Relaxed structures from a DFT study of Ca on Ga's site at the threading screw (c-type) dislocation in GaN (P63mc)

They can include metastable forms and reference structures, such as a clean host or a free molecule. Learned potentials proposed many of the starting structures, and made any amorphous part.

The defect in the dipole's cell (CaGa335N336, net moment 1 μB), relaxed in r2SCAN:
672
Lattice="17.5781 -19.2567 2.5678 20.6375 19.2567 -2.5087 0 0 10.3674" pbc="T T T"
N 16.952 10.542 -1.311
N 23.303 10.571 -1.319
N 15.361 13.311 -1.323
N 24.891 13.332 -1.299
N 20.13 10.554 -1.238
N 18.538 13.313 -1.152
N 21.715 13.328 -1.151
N 23.291 16.094 -0.981
Ga 13.745 8.695 -0.891
Ga 26.514 8.733 -0.932
N 20.113 16.084 -0.916
Ga 15.336 11.455 -0.756
Ga 15.34 5.948 -0.653
Ga 24.903 6.004 -0.747
Ga 16.934 8.705 -0.67
Ga 23.318 8.735 -0.696
Ga 24.92 11.479 -0.749
Ga 20.129 8.717 -0.604
Ga 18.53 11.458 -0.596
Ga 21.724 11.473 -0.597
Ga 18.535 5.965 -0.52
Ga 21.726 5.977 -0.549
Ga 16.933 14.204 -0.514
Ga 23.318 14.222 -0.506
Ga 20.124 14.214 -0.434
Ga 16.95 3.212 -0.337
Ga 20.14 3.225 -0.308
N 4.252 3.24 -0.242
Ga 18.518 16.959 -0.191
Ga 21.704 16.965 -0.205
Ga 12.198 0.461 0.018
Ga 15.384 0.466 -0.016
Ga 18.569 0.47 -0.014
Ga 21.747 0.483 -0.022
N 32.833 3.252 0.022
N 7.497 3.229 0.066
N 9.266 0.387 0.234
Ga 2.635 2.288 0.243
Ga 23.381 -2.259 0.37
Ga 5.829 2.285 0.36
Ga 34.466 2.285 0.401
N 31.226 5.967 0.434
Ga 13.824 -2.284 0.473
N 29.586 3.186 0.526
N 9.051 5.947 0.515
N 28.265 -3.197 0.605
Ga 26.579 -2.254 0.639
Ga 31.296 2.274 0.697
N 10.616 8.701 0.72
N 29.649 8.732 0.697
Ga 24.972 -5.02 0.807
N 8.948 -3.145 0.769
N 10.741 3.212 0.814
Ga 32.876 5.035 0.834
N 28.048 5.966 0.849
N 29.785 -5.962 0.88
N 7.427 -5.922 0.904
Ga 12.24 -5.024 0.896
Ga 10.633 -2.244 0.931
Ga 9.052 2.383 0.877
Ga 7.392 5.028 0.883
N 12.219 5.943 0.984
N 26.475 8.736 1.024
Ga 10.646 -7.77 1.121
Ga 26.558 -7.795 1.111
N 13.786 8.698 1.064
N 26.455 3.18 1.16
Ga 29.694 5.016 1.229
N 24.883 5.965 1.205
Ga 8.981 7.773 1.168
N 15.373 11.456 1.199
N 24.891 11.499 1.206
Ga 28.135 -5.029 1.254
N 5.813 -3.163 1.314
N 31.337 -3.153 1.307
N 15.367 5.922 1.304
N 16.953 8.694 1.285
N 20.129 8.707 1.349
N 23.3 8.728 1.257
Ga 9.06 -4.985 1.35
N 13.799 3.137 1.438
Ga 10.58 5.02 1.401
N 18.543 5.937 1.435
N 21.719 5.949 1.405
N 18.543 11.461 1.357
N 21.715 11.483 1.356
N 16.966 14.213 1.438
N 23.303 14.253 1.449
Ga 7.473 -7.77 1.474
Ga 29.732 -7.8 1.497
N 23.322 3.178 1.542
Ga 28.106 7.801 1.49
N 20.129 14.235 1.519
N 34.515 -3.176 1.591
Ga 28.113 2.266 1.567
N 16.968 3.166 1.62
N 20.147 3.179 1.648
Ga 12.159 7.782 1.558
N 7.165 -0.37 1.665
Ga 26.515 5.051 1.711
Ga 13.749 10.532 1.687
Ga 26.517 10.566 1.687
N 21.712 17 1.749
Ga 5.873 -5.031 1.776
Ga 31.315 -5.042 1.772
Ga 29.704 -2.294 1.823
N 4.168 -0.391 1.814
N 29.532 -0.342 1.798
Ga 24.921 7.815 1.799
N 18.54 16.991 1.763
Ga 7.396 -2.253 1.887
N 1.031 -0.411 1.873
N 15.412 0.395 1.939
N 18.584 0.417 1.942
N 21.763 0.421 1.935
N 24.951 0.386 1.888
Ga 13.748 5.025 1.874
Ga 15.342 7.781 1.854
Ga 16.939 10.532 1.918
Ga 23.327 10.563 1.91
Ga 15.348 13.271 1.903
Ga 24.925 13.319 1.929
N 32.889 -0.405 2.012
N 36.079 -0.415 1.958
N 12.252 0.292 1.972
N 28.232 0.308 2.037
Ga 23.332 5.058 2.021
Ga 18.537 7.793 1.995
Ga 21.732 7.804 1.975
Ga 20.135 10.545 1.992
Ga 12.227 2.219 2.054
Ga 16.945 5.041 2.092
Ga 20.139 5.052 2.135
Ga 18.54 13.279 2.075
Ga 21.729 13.303 2.078
Ga 4.249 -2.28 2.193
N 20.201 -2.329 2.247
Ga 24.939 2.307 2.173
N 2.62 2.351 2.199
Ga 23.323 16.057 2.246
N 15.41 -16.02 2.319
N 18.617 -16.02 2.262
N 17.013 -2.337 2.267
N 23.397 -2.334 2.329
Ga 32.914 -2.308 2.269
Ga 8.806 0.342 2.312
Ga 15.378 2.287 2.311
Ga 21.746 2.309 2.349
N 5.806 2.38 2.31
Ga 20.129 16.041 2.312
N 13.835 -2.361 2.425
Ga 18.56 2.299 2.377
N 34.436 2.347 2.363
N 17.005 -13.286 2.506
N 20.214 -13.285 2.517
N 18.609 -5.072 2.479
N 21.805 -5.069 2.536
N 13.799 -13.277 2.648
N 18.608 -10.548 2.608
N 17.009 -7.812 2.625
N 20.209 -7.809 2.619
N 15.416 -5.08 2.575
N 26.602 -2.418 2.62
Ga 2.606 0.462 2.602
Ga 5.72 0.473 2.59
N 23.425 -13.291 2.701
N 21.813 -10.55 2.692
N 15.404 -10.548 2.677
Ga 13.845 -0.46 2.746
Ga 17.002 -0.454 2.687
Ga 26.456 -0.54 2.701
Ga 20.174 -0.446 2.68
Ga 23.345 -0.437 2.694
Ga 34.5 0.452 2.735
Ga 37.664 0.455 2.692
N 31.199 2.368 2.682
Ga 17.02 -16.97 2.818
N 13.81 -7.815 2.783
N 23.407 -7.811 2.769
N 12.229 -5.091 2.849
N 24.994 -5.078 2.762
Ga 31.309 0.466 2.815
N 8.965 2.27 2.833
N 7.42 5.058 2.836
N 32.841 5.07 2.792
N 25.014 -10.555 2.932
N 12.197 -10.536 2.89
N 10.678 -2.421 2.891
Ga 18.608 -3.203 2.968
Ga 21.787 -3.195 3.006
Ga 4.202 3.21 2.985
Ga 15.418 -14.222 3.128
Ga 18.607 -14.221 3.067
N 10.605 -7.77 3.078
N 26.598 -7.804 3.066
Ga 15.44 -3.211 3.057
Ga 10.719 -0.536 3.104
N 9.026 7.761 3.126
Ga 21.792 -14.222 3.156
Ga 17.013 -11.471 3.236
Ga 20.197 -11.469 3.246
Ga 17.022 -5.962 3.197
Ga 20.199 -5.956 3.182
N 28.202 -5.062 3.207
Ga 24.956 -3.204 3.201
Ga 32.86 3.189 3.242
N 29.649 5.083 3.189
Ga 15.426 -8.72 3.334
Ga 18.608 -8.715 3.256
Ga 21.788 -8.715 3.331
Ga 23.372 -5.959 3.324
N 9.006 -4.99 3.311
Ga 7.376 3.176 3.278
Ga 13.826 -11.465 3.376
Ga 23.38 -11.473 3.414
N 7.427 -7.752 3.431
Ga 13.849 -5.975 3.373
Ga 12.3 -3.242 3.355
N 10.624 4.968 3.363
N 28.063 7.812 3.447
N 29.778 -7.799 3.453
N 27.918 2.543 3.499
N 12.199 7.748 3.516
Ga 10.643 -11.468 3.647
Ga 12.234 -8.705 3.553
Ga 24.967 -8.72 3.558
Ga 26.547 -5.964 3.645
N 13.783 10.521 3.643
N 26.482 10.573 3.643
Ga 10.651 -5.935 3.712
N 5.84 -4.979 3.735
N 31.379 -5.048 3.728
N 26.426 5.109 3.661
Ga 8.975 5.919 3.739
Ga 31.294 5.964 3.662
Ga 28.176 -3.255 3.825
N 29.858 -2.301 3.774
N 7.428 -2.171 3.845
Ga 29.675 3.257 3.76
N 13.792 4.984 3.832
N 15.37 7.762 3.81
N 24.877 7.829 3.752
Ga 9.057 -8.696 3.874
Ga 28.143 -8.722 3.906
N 18.542 7.781 3.948
N 21.715 7.796 3.929
Ga 10.565 8.687 3.948
Ga 29.699 8.724 3.924
N 16.953 10.537 3.873
N 20.133 10.549 3.946
N 23.303 10.573 3.864
N 15.36 13.3 3.86
N 24.893 13.332 3.885
Ga 9.078 -3.167 3.974
N 12.24 2.175 3.999
Ga 10.562 3.133 4.005
N 16.96 5.011 4.046
N 23.292 5.04 3.976
N 18.547 13.297 4.03
N 21.717 13.326 4.032
Ga 29.738 -5.979 4.111
Ga 7.474 -5.931 4.131
N 4.254 -2.233 4.149
Ga 28.085 0.757 4.088
N 24.86 2.277 4.122
N 20.129 5.026 4.089
Ga 28.101 5.981 4.072
N 32.973 -2.302 4.213
Ga 12.15 5.925 4.212
N 23.295 16.093 4.203
N 15.38 2.245 4.264
N 18.553 2.263 4.331
N 21.718 2.271 4.302
Ga 13.744 8.69 4.293
Ga 26.514 8.734 4.251
N 20.121 16.078 4.267
Ga 26.445 3.335 4.425
Ga 24.896 6.017 4.438
Ga 15.335 11.447 4.429
Ga 24.92 11.479 4.434
Ga 31.348 -3.268 4.535
Ga 5.896 -3.177 4.538
N 5.854 0.536 4.522
Ga 15.34 5.946 4.531
Ga 16.934 8.702 4.514
Ga 23.316 8.739 4.488
N 16.978 -0.491 4.642
N 20.164 -0.484 4.634
N 23.34 -0.476 4.646
N 2.655 0.503 4.553
N 37.695 0.495 4.643
Ga 21.724 5.977 4.635
Ga 20.13 8.714 4.58
Ga 18.534 11.449 4.589
Ga 21.725 11.473 4.587
N 13.777 -0.509 4.702
N 26.531 -0.402 4.664
N 34.551 0.506 4.667
Ga 13.741 3.197 4.661
Ga 18.535 5.963 4.664
Ga 16.943 14.176 4.676
Ga 20.126 14.21 4.749
Ga 23.32 14.222 4.678
N 17.005 -16.916 4.776
Ga 34.531 -3.25 4.819
Ga 29.786 -0.56 4.754
N 31.41 0.44 4.826
Ga 16.95 3.211 4.847
Ga 23.319 3.24 4.766
N 18.598 -3.227 4.923
Ga 7.51 -0.404 4.903
N 4.253 3.242 4.942
Ga 20.139 3.224 4.876
N 18.604 -14.175 5.021
N 15.392 -3.232 5.014
N 21.804 -3.222 4.963
Ga 4.264 -0.45 5.047
Ga 18.525 16.955 4.986
Ga 21.708 16.964 4.978
N 15.404 -14.18 5.084
N 21.8 -14.168 5.109
N 20.209 -5.965 5.136
Ga 1.071 -0.46 5.102
N 10.467 -0.407 5.086
Ga 24.938 0.512 5.09
N 17.004 -11.442 5.19
N 20.206 -11.439 5.199
N 18.607 -8.704 5.209
N 17.004 -5.967 5.151
N 25.017 -3.211 5.16
Ga 33.013 -0.53 5.173
Ga 36.116 -0.468 5.195
Ga 12.199 0.46 5.201
Ga 15.384 0.466 5.167
Ga 18.569 0.47 5.17
Ga 21.75 0.483 5.159
N 7.498 3.23 5.25
N 32.831 3.228 5.199
N 13.802 -11.443 5.331
N 15.403 -8.705 5.288
N 21.81 -8.707 5.286
N 13.795 -5.961 5.329
N 23.413 -5.966 5.281
N 12.167 -3.205 5.319
N 23.405 -11.454 5.368
N 9.267 0.388 5.418
Ga 2.636 2.289 5.427
Ga 15.411 -16.058 5.548
Ga 18.6 -16.05 5.491
N 12.199 -8.695 5.509
N 25.003 -8.733 5.514
Ga 17.005 -2.284 5.496
Ga 20.191 -2.278 5.475
Ga 5.83 2.286 5.544
N 10.611 -11.445 5.605
N 26.588 -6 5.602
Ga 23.377 -2.257 5.555
Ga 34.47 2.267 5.6
N 31.227 5.961 5.622
Ga 17.008 -13.303 5.736
Ga 20.191 -13.298 5.747
N 10.589 -5.932 5.671
Ga 18.606 -5.036 5.709
Ga 13.824 -2.284 5.657
N 29.585 3.19 5.708
N 9.052 5.951 5.699
Ga 18.603 -10.546 5.838
N 9.017 -8.692 5.83
Ga 20.198 -7.789 5.85
Ga 15.423 -5.038 5.806
Ga 21.79 -5.029 5.765
N 28.179 -3.314 5.751
Ga 26.575 -2.244 5.805
Ga 13.826 -13.305 5.874
Ga 23.373 -13.307 5.928
Ga 15.419 -10.549 5.907
Ga 21.788 -10.547 5.922
N 28.188 -8.739 5.863
Ga 17.014 -7.793 5.856
Ga 31.293 2.292 5.91
N 10.617 8.708 5.905
N 29.65 8.731 5.881
Ga 13.83 -7.79 6.013
Ga 23.381 -7.792 5.998
Ga 24.968 -5.024 5.988
N 8.948 -3.145 5.952
N 10.742 3.214 5.998
Ga 32.874 5.025 6.031
N 28.052 5.964 6.029
Ga 12.238 -10.539 6.117
N 29.774 -5.978 6.069
N 7.427 -5.922 6.088
Ga 12.241 -5.023 6.08
Ga 10.633 -2.244 6.115
Ga 9.052 2.385 6.062
Ga 7.393 5.03 6.067
Ga 24.969 -10.566 6.161
N 12.219 5.946 6.168
N 13.786 8.704 6.249
N 26.476 8.735 6.207
Ga 10.647 -7.769 6.305
Ga 26.546 -7.814 6.298
Ga 28.1 -5.088 6.449
N 26.456 3.18 6.36
Ga 29.696 5.015 6.43
N 24.885 5.965 6.391
Ga 8.983 7.777 6.352
N 23.3 8.728 6.441
N 15.37 11.469 6.384
N 24.891 11.499 6.39
Ga 9.06 -4.984 6.534
N 5.815 -3.162 6.497
N 31.315 -3.173 6.486
N 15.367 5.924 6.488
N 16.952 8.699 6.469
N 20.127 8.71 6.533
N 18.541 11.467 6.543
N 21.714 11.484 6.54
N 29.106 -0.65 6.584
N 13.799 3.138 6.622
Ga 10.581 5.022 6.585
N 18.542 5.939 6.619
N 21.718 5.951 6.589
N 16.96 14.229 6.63
N 23.302 14.253 6.633
Ga 7.474 -7.769 6.658
Ga 29.731 -7.813 6.681
Ga 28.109 2.238 6.72
N 23.317 3.183 6.724
Ga 12.159 7.785 6.742
Ga 28.106 7.8 6.674
N 20.127 14.236 6.703
N 34.542 -3.229 6.773
N 7.168 -0.369 6.849
N 16.967 3.167 6.804
N 20.144 3.181 6.831
Ga 29.591 -2.462 6.928
Ga 26.52 5.054 6.899
Ga 13.749 10.539 6.872
Ga 26.517 10.566 6.871
N 18.539 16.992 6.943
N 21.71 17.001 6.934
Ga 31.314 -5.058 6.962
Ga 5.874 -5.03 6.96
N 4.174 -0.391 6.997
Ga 15.341 7.784 7.038
Ga 24.921 7.815 6.984
Ga 7.397 -2.252 7.07
N 33.063 -0.508 7.065
N 1.045 -0.411 7.056
N 36.118 -0.419 7.147
N 28.233 0.216 7.129
N 15.412 0.395 7.123
N 18.582 0.418 7.125
N 21.755 0.424 7.117
N 24.926 0.396 7.061
Ga 13.748 5.026 7.058
Ga 16.936 10.539 7.102
Ga 23.326 10.563 7.094
Ga 15.341 13.29 7.09
Ga 24.925 13.319 7.113
N 12.252 0.292 7.156
Ga 12.227 2.22 7.237
Ga 23.331 5.06 7.205
Ga 18.535 7.796 7.179
Ga 21.731 7.806 7.159
Ga 20.132 10.548 7.177
Ga 16.945 5.042 7.276
Ga 20.138 5.054 7.319
Ga 18.534 13.289 7.261
Ga 21.728 13.304 7.262
N 18.617 -16.021 7.446
Ga 4.251 -2.28 7.377
N 20.201 -2.329 7.432
Ga 32.96 -2.333 7.439
Ga 24.928 2.31 7.354
N 2.623 2.353 7.383
Ga 23.321 16.057 7.43
N 15.407 -16.024 7.505
N 17.013 -2.337 7.451
N 23.397 -2.33 7.516
Ga 8.808 0.343 7.495
Ga 15.378 2.287 7.495
Ga 21.743 2.311 7.533
N 5.808 2.381 7.494
Ga 20.124 16.043 7.494
N 13.835 -2.361 7.609
Ga 18.558 2.3 7.561
N 34.437 2.327 7.557
N 17.004 -13.287 7.69
N 20.214 -13.284 7.701
N 18.61 -5.073 7.663
N 21.807 -5.068 7.72
N 13.794 -13.286 7.83
N 18.608 -10.549 7.791
N 17.009 -7.813 7.809
N 20.21 -7.809 7.803
N 15.416 -5.081 7.759
N 26.609 -2.384 7.786
Ga 2.614 0.463 7.786
Ga 5.723 0.474 7.774
N 31.184 2.422 7.85
N 23.427 -13.288 7.885
N 15.403 -10.551 7.861
N 21.815 -10.548 7.876
N 25.002 -5.068 7.944
Ga 13.844 -0.46 7.93
Ga 17.001 -0.454 7.871
Ga 26.389 -0.527 7.908
Ga 20.17 -0.446 7.864
Ga 23.33 -0.434 7.877
Ca 31.033 0.143 7.854
Ga 34.496 0.418 7.907
Ga 37.68 0.455 7.876
Ga 17.021 -16.971 8.003
N 13.81 -7.816 7.967
N 23.411 -7.806 7.953
N 12.229 -5.091 8.033
N 8.966 2.271 8.018
N 7.421 5.06 8.02
N 32.851 5.071 7.981
N 12.197 -10.538 8.074
N 25.017 -10.547 8.118
N 10.678 -2.421 8.075
Ga 15.44 -3.212 8.241
Ga 18.609 -3.203 8.152
Ga 21.789 -3.194 8.19
Ga 4.204 3.212 8.168
Ga 15.417 -14.225 8.313
Ga 18.607 -14.221 8.251
Ga 21.793 -14.221 8.34
N 10.605 -7.771 8.262
N 26.606 -7.783 8.255
Ga 10.719 -0.536 8.288
N 9.028 7.765 8.31
Ga 17.013 -11.472 8.42
Ga 20.198 -11.468 8.429
Ga 18.609 -8.715 8.44
Ga 17.022 -5.963 8.381
Ga 20.201 -5.955 8.365
N 28.217 -5.001 8.415
Ga 24.972 -3.195 8.377
Ga 32.829 3.165 8.424
N 29.629 5.074 8.386
Ga 15.426 -8.721 8.518
Ga 21.791 -8.712 8.515
Ga 23.379 -5.953 8.507
N 9.006 -4.991 8.495
Ga 12.3 -3.242 8.539
Ga 7.378 3.178 8.462
N 10.624 4.97 8.547
Ga 13.824 -11.47 8.56
Ga 23.382 -11.469 8.599
N 7.427 -7.753 8.615
N 29.78 -7.784 8.638
Ga 13.849 -5.976 8.557
N 28.059 7.811 8.63
Ga 12.234 -8.707 8.737
Ga 24.973 -8.71 8.744
N 27.932 2.419 8.671
N 12.199 7.752 8.7
Ga 10.643 -11.471 8.834
Ga 26.559 -5.935 8.836
N 26.437 5.082 8.848
Ga 31.291 5.949 8.84
N 13.783 10.528 8.827
N 26.481 10.572 8.826
Ga 10.651 -5.936 8.896
N 5.84 -4.979 8.918
N 31.378 -5.01 8.918
N 29.906 -2.148 8.9
Ga 29.691 3.219 8.914
Ga 8.976 5.921 8.923
N 24.881 7.819 8.937
Ga 28.239 -3.165 9.038
N 7.427 -2.171 9.029
N 13.792 4.986 9.015
N 15.37 7.765 8.993
Ga 9.058 -8.697 9.058
Ga 28.146 -8.713 9.09
N 18.542 7.783 9.132
N 21.715 7.797 9.113
Ga 10.567 8.693 9.132
Ga 29.698 8.72 9.106
Ga 9.077 -3.167 9.157
N 12.24 2.176 9.183
Ga 10.563 3.134 9.189
N 16.96 5.012 9.23
N 23.293 5.037 9.159
Ga 29.744 -5.96 9.295
Ga 7.474 -5.931 9.315
N 4.253 -2.233 9.333
N 24.858 2.27 9.304
N 20.13 5.027 9.272
Ga 28.101 5.979 9.26
N 32.964 -2.244 9.409
Ga 28.06 0.672 9.399
N 15.38 2.246 9.448
Ga 12.15 5.928 9.395
N 18.554 2.263 9.514
N 21.719 2.271 9.486
Ga 26.468 3.296 9.588
Ga 5.895 -3.177 9.722
Ga 31.332 -3.203 9.708
N 2.653 0.502 9.738
N 5.853 0.535 9.706
N 16.978 -0.491 9.826
N 20.163 -0.484 9.818
N 23.337 -0.476 9.831
N 37.692 0.496 9.83
Ga 13.741 3.198 9.844
N 13.777 -0.509 9.886
N 26.503 -0.418 9.851
N 34.536 0.498 9.875
N 17.009 -16.916 9.96
Ga 34.515 -3.22 10.002
Ga 23.322 3.24 9.952
N 18.599 -3.227 10.106
N 21.808 -3.222 10.147
Ga 7.509 -0.405 10.087
N 31.434 0.579 10.107
N 18.606 -14.173 10.205
N 15.392 -3.232 10.197
Ga 4.263 -0.45 10.231
Ga 29.86 -0.401 10.25
N 15.405 -14.182 10.267
N 21.802 -14.166 10.293
N 17.004 -5.967 10.335
N 20.211 -5.964 10.32
N 25.03 -3.209 10.34
Ga 1.068 -0.461 10.286
N 10.467 -0.407 10.27
Ga 24.922 0.519 10.291
N 17.005 -11.443 10.374
N 20.208 -11.438 10.382
N 18.608 -8.704 10.393
Ga 36.111 -0.47 10.369
Ga 32.957 -0.45 10.39
N 13.804 -11.442 10.514
N 15.403 -8.704 10.471
N 21.813 -8.705 10.469
N 13.795 -5.961 10.513
N 23.419 -5.962 10.464
N 12.167 -3.206 10.502
N 23.409 -11.45 10.552
Ga 15.407 -16.064 10.728
Ga 18.602 -16.048 10.674
N 12.198 -8.697 10.693
N 25.012 -8.72 10.699
Ga 17.005 -2.284 10.68
Ga 20.192 -2.278 10.659
N 10.608 -11.452 10.789
N 26.614 -5.964 10.791
Ga 17.008 -13.304 10.919
Ga 20.192 -13.296 10.93
N 10.589 -5.933 10.855
Ga 18.607 -5.036 10.892
Ga 21.792 -5.029 10.948
Ga 18.603 -10.546 11.022
N 9.016 -8.694 11.014
N 28.193 -8.73 11.046
Ga 17.014 -7.792 11.039
Ga 20.199 -7.789 11.033
Ga 15.423 -5.039 10.989
Ga 13.827 -13.306 11.058
Ga 23.375 -13.304 11.111
Ga 15.42 -10.548 11.091
Ga 21.789 -10.545 11.106
Ga 13.83 -7.791 11.197
Ga 23.384 -7.789 11.182
Ga 24.973 -10.559 11.344
Ga 12.236 -10.543 11.3
